Computed values

r²SCAN+rVV10//rev-vdW-DF2 predicts that the reaction CHNH* → CNH* + H* on W(110) (remark: the same calculation in rev-vdW-DF2 missed its lab check) has an activation barrier from the adsorbed reactant of 1.28 eV.